DFT results

[HISS] V₂MgO₄ in Imma, Sb_Mg defect, 1 in 4: net magnetic moment of the simulation cell (spin only) = 17 Bohr magnetons, highest spin moment of any atom = 1.869 Bohr magnetons
[DFT (PBEsol)] Co2PtAl3, (110) film, about 8 Å thick (on the ordered crystal's own axes), with Si for the outermost Al: average DOS within approximately ±0.2 eV of the Fermi level = 0.536 states/eV per atom, spin polarisation in the vicinity of the Fermi level = -29.74 %, highest spin moment of any atom = 0.485 Bohr magnetons
[DFT (r2SCAN)] NbK₃O₂Se₂ in Fmm2: Debye temperature from elastic wave velocities = 187.8 K
[hybrid DFT (HSE06)] Au₂PtY in I4̄m2, Va_Pt× defect, 36-atom cell, from the pure elements (remark: doubtful: it includes the strain energy of another functional's geometry): defect formation energy = 1.65 eV
[r²SCAN+SOC] TiNiSi-type PtTiGe, (010) face, 3.9 Å film: average DOS within approximately ±0.2 eV of the Fermi level = 0.895 states/eV per atom
[r²SCAN+SOC] Ti3WAl2C2 in P3m1, neutral C vacancy (next to 6 Ti), 32-atom cell, from the pure elements: defect formation energy = 3.19 eV
[OFR2] ReTl₂Br₆ in C2/m, Se_Br defect (site 1 of 2), 1 in 24 (remark: not the ground state; doubtful: it includes the strain energy of another functional's geometry): substitution energy E_sub = 1.31 eV
[DFT (PBEsol)] Mg₃Se₂Te in Cc, As_Te defect, 1 in 8: theoretical largest energy gap near the Fermi level = 1.686 eV, theoretical occupied-unoccupied gap = 0.302 eV
[Stillinger-Weber (force field)] Zn6Hg2S6TeSe in Imm2: isotropic aggregate VS = 2.252 km s⁻¹, Debye temperature from elastic wave velocities = 266.2 K
[HISS] MnInScSe₃ in Cmcm, (110) face, 11.1 Å film (remark: not the ground state): highest spin moment of any atom = 4.405 Bohr magnetons
[DFT (PBEsol)] Zn₂Cd₂Mg₂Se₅S in C2: compression modulus = 56 GPa
[DFT-LDA] ZnNiAs in F4̄3m, Co_Ni defect, 1 in 8: average DOS within approximately ±0.4 eV of the Fermi level = 0.479 states/eV per atom
[DFT (PBEsol)] SrSO₂ in Aea2: theoretical bandgap energy = 2.06 eV
[PBEsol+D3(BJ)] rock-salt NaCl in Fm3̄m, (001) face, 5.6 Å film: conduction band minimum below the vacuum level = 1.66 eV; vs lab value: NaCl (rock salt, Fm-3m): electron affinity = 0.5 eV (single crystal, from lowering of Na work function at Na colloids in NaCl, photoconductivity versus photoemission threshold)
[DFT (r2SCAN)] Mg4La2PtCu in Amm2, neutral La vacancy (next to 10 Mg and 3 Pt), 32-atom cell, from the pure elements: defect formation energy = 2.56 eV
[DFT (PBEsol)] Zn₂CdS₃ in Cc, (010) face, 17.6 Å film: E_surf = 0.49 J m-2
[DFT-LDA] FeSi-type CoSi, Ag_Si defect, 3.12% Ag (remark: doubtful): net magnetic moment of the simulation cell (spin only) = 0.377 Bohr magnetons, highest spin moment of any atom = 0.042 Bohr magnetons
[hybrid DFT (HSE06)] BiAuSr₂ in P4/mmm, Auᵢ× defect, 32-atom cell, from the pure elements (remark: doubtful: it includes the strain energy of another functional's geometry): defect formation energy = -0.07 eV
[DFT (r2SCAN)] SrPd3Au2 in P6/mmm, neutral Au vacancy, 36-atom cell: average DOS within approximately ±0.4 eV of the Fermi level = 0.545 states/eV per atom
[hybrid DFT (HSE06)] Ag₆Sr₂Ba in P6/mmm, Zn_Ag defect, 1 in 18 (remark: doubtful: it includes the strain energy of another functional's geometry): substitution energy E_sub = 0.07 eV
[HSE12] CuPdSrGe₂ in I4̄m2, (100) face, 4.3 Å film (remark: doubtful: it includes the strain energy of another functional's geometry): E_surf = 0.91 J m-2
[PET-OMat-S (machine-learned potential)] HfNbTi3C5 in R3m, Zr substituting for Ti (site 3 of 3), 1 in 12: substitution energy E_sub = 0.20 eV
[MS0] SnGa₄Sb₂Se in I4̄2m, S_Sb defect, 1 in 8 (remark: doubtful: it includes the strain energy of another functional's geometry): substitution energy E_sub = -0.05 eV
[DFT (PBEsol)] Mg3Y3CuGe2 in P-62m, (10-10) surface, 12.4 Å film: E_surf = 1.36 J m-2